Computed values

PBEsol on r2SCAN+rVV10 geometries run on free-standing (011) slab of polar orthorhombic (Pca21) HfO₂ with 8 cation layers, polar axis along c, 3 H₂O adsorbed on each surface per 37 Å² cell (remark: the same calculation in r2SCAN+rVV10 missed its lab check; includes the effect of the field from its faces' net charge; rough, as the bare film leaves this phase) finished: ΔE per adsorbed H₂O with respect to the clean film (negative when adsorption is favored) = -1.097 eV
HSE06 on r2SCAN+rVV10 geometries run on free-standing (101) slab of polar orthorhombic (Pca21) Hf₀.₅Zr₀.₅O₂ with 8 cation layers, polar axis c, Hf and Zr in alternate planes, at -3% biaxial strain, with 1 × (OH⁻ added on the positive face and H⁺ added on the negative face) per 35 Å² cell (remark: not checked against measurements; rough, as the bare film leaves this phase) finished: H₂O uptake energy of the bare film, normalised to the number of charge pairs placed on its faces (negative if favourable) = -2.380 eV